Simulation summary

| formula | space group | system | theory | remark | total spin moment m_s of the cell [μB] | maximum local spin moment [μB] |
|---|---|---|---|---|---|---|
| B2NP | R3m | neutral B_P, 52-atom simulation cell | r2SCAN | doubtful | 0.221 | 0.037 |
| SnSi3O8 | Cmmm | N substituting for O (next to 3 Si), 1 in 32 | PBEsol | - | 1 | 0.574 |